{"compound": "BaZn2Sb2", "space_group": "P4/nmm", "system": "(100) face, 7.6 Å thick layer", "method": "PBEsol", "WF [eV]": 3.7}
{"compound": "La2Ir4ZnGe3", "space_group": "P-4m2", "system": "neutral Ir vacancy (site 1 of 3), 30-atom cell", "method": "mBEEF", "density of states within about 0.4 eV of the Fermi energy [states/eV per atom]": 0.551}
{"compound": "CaNiIn2", "space_group": "Cmcm", "system": "(001) face, 15.0 Å thick layer", "method": "HSE06", "calculated bandgap [eV]": 0.0}
{"compound": "BeHg3S4", "space_group": "I-42m", "system": "point defect Ag_{Hg} (site 1 of 2), sublattice concentration 1/24", "method": "r²SCAN", "substitution energy [eV]": 0.8}
{"compound": "BaCaMn4Bi4", "space_group": "Pm", "method": "r²SCAN", "remark": "not the ground state", "bulk elastic modulus [GPa]": 41}
{"compound": "LaY4Au5", "system": "(110) film, thickness ≈ 10 Å", "method": "PBEsol", "remark": "doubtful", "density of states within about 0.2 eV of the Fermi energy [states/eV per atom]": 0.897}
{"compound": "BSe (boron monoselenide)", "system": "sheet", "method": "PBEsol", "CBM depth below vacuum [eV]": 2.8}
{"compound": "D03 Fe3Ga", "system": "point defect Cu_{Fe} (next to 8 Fe), sublattice concentration 1/24", "method": "PET-OMat-S (machine-learned potential)", "substitution energy [eV]": 0.5}
{"compound": "Sr2MnO3F", "space_group": "P4/nmm", "system": "(100) surface, 7.6 Å film", "method": "r2SCAN+rVV10", "remark": "not the ground state; doubtful: it includes the strain energy of another functional's geometry", "surface energy [J/m^2]": 0.9}
{"compound": "TaMoSe4", "space_group": "Pm", "method": "rVV10", "density of states within about 0.2 eV of the Fermi energy [states/eV per atom]": 0.592, "Hill shear modulus [GPa]": 28.75, "E_VRH [GPa]": 72.14, "ν_H": 0.255}
{"compound": "Y2RhNiAl", "system": "(100) film, about 8 Å thick (on the ordered crystal's own axes), with Ga for the outermost Al", "method": "HSE06", "remark": "doubtful: this k-mesh is coarse for a metal", "WF [eV]": 3.5}
{"compound": "NaFeP", "space_group": "P4/nmm", "method": "PET-OMat-S (machine-learned potential)", "softest optical mode frequency at q = 0 (negative if unstable) [cm^-1]": 157.9}
{"compound": "La2Ru3Ni", "space_group": "R-3m", "system": "point defect Hf_{La}, sublattice concentration 1/8", "method": "r2SCAN+SOC", "substitution energy [eV]": -0.1}
{"compound": "V4MoMn5", "space_group": "P4/mmm", "method": "r²SCAN", "density of states within about 0.2 eV of the Fermi energy [states/eV per atom]": 0.439}
{"compound": "Sr4Zn3Ge", "space_group": "Pmm2", "system": "neutral point defect V_{Ge}, 32 atoms per supercell", "method": "r²SCAN", "density of states within about 0.4 eV of the Fermi energy [states/eV per atom]": 0.714}
{"compound": "Ti4Co3Ni", "space_group": "Amm2", "method": "SevenNet-0 (machine-learned potential)", "heat of formation [eV per atom]": -0.4}